With HSE06, we obtain for Br2 O2 Te1 (P4/mmm, tetragonal) a calculated energy gap of 0.00 eV.
Calculations on YAlGaN3 (Imm2) (on the lattice of YScGaN3) with PBEsol yield a harmonic mean of the directional hole effective masses of 0.434 m_0.
With PET-OMat-S (machine-learned potential), we obtain for Co1 In2 Ni2 Pd1 (Cmmm, orthorhombic) a lowest optical phonon frequency at Γ (imaginary shown as negative) of 46.16 cm-1.
With MACE-MPA-0 (machine-learned potential), we obtain for Co1 Ge1 Pt3 Si3 (Pm, monoclinic) a heat of formation of -0.60 eV atom⁻¹.
Calculations on Bi1 O6 Sc3 (R-3, rhombohedral) with LDA yield a harmonic mean of the directional hole effective masses of 2.280 m_0 and a median energy of optical transitions of 6.482 eV.
With LAK, we obtain for an atomically thin sheet of chromium(III) oxychloride (uniaxially strained in-plane by +0.5%, normal to a shortest lattice vector) an ionization potential (IP) of 6.79 eV.
With PET-OMAD-S (machine-learned potential), we obtain for In5Al3As5Sb3 (R3m) a lowest optical phonon frequency at Γ (imaginary shown as negative) of 21.01 cm-1.
With r²SCAN, we obtain for Ti2TaV3C4 (P-3m1) (at 4 GPa) an electronic DOS in a window of about ±0.2 eV centered on the Fermi energy of 0.445 states/eV per atom, a degree of spin polarisation around E_F of 18.28 % and a maximum spin magnetic moment on a single atom of 0.822 μ_B.